DFT results

| Formula | Symmetry | System | Functional | Result |
|---|---|---|---|---|
| ordered Ga₀.₅Al₀.₅Sb | P-4m2, tetragonal | Kᵢ, alloy with an ordered atomic arrangement | r2SCAN+rVV10 | Bader charge of the K atom in charge state +1 0.61 e |
| ordered In₀.₇₅Al₀.₂₅As | P-43m, cubic | K_Al, alloy with an ordered atomic arrangement | r2SCAN+rVV10 | Bader charge of the K atom in charge state +1 0.77 e; Bader charge of the K atom in charge state 0 0.76 e; Bader charge of the K atom in charge state -2 0.74 e |
| 2H-MoSe₂ | - | K_Mo | r2SCAN+rVV10 | Bader charge of the K atom in charge state +1 0.67 e; Bader charge of the K atom in charge state 0 0.65 e; Bader charge of the K atom in charge state -1 0.63 e; Bader charge of the K atom in charge state -2 0.62 e |
| tetragonal O₃PbTi | - | Kᵢ | r2SCAN | Bader charge of the K atom in charge state +1 0.73 e |